Zr₂NbN₃ in No. 65 / GGA-PBE (remark: doubtful) / total energy with respect to the I4/mmm-ordered phase: 4.952 meV atom⁻¹